Simulation summary

## trigonal Hg6SSe2Te3 (space group P3m1)
r²SCAN results
theoretical bandgap: 0.0 eV

## TiS (space group P63/mmc), -1.2% uniaxial strain along [1-100]
GGA-PBEsol results
theoretical bandgap: 0.0 eV